InGa3As4 in Amm2 by HSE12s+SOC (remark: doubtful: it includes the strain energy of another functional's geometry) => ΔH<sub>mix</sub> relative to InAs (P42/mnm) and GaAs (P42/mnm) 19.12 meV atom⁻¹